Mg2NiIrO6 (space group P-1) was studied in r2SCAN+U, where its formation energy per atom equals -1.8 eV atom⁻¹. GdYAl4 (space group F-43m) was studied in r2SCAN, where its formation energy per atom equals -0.6 eV atom⁻¹.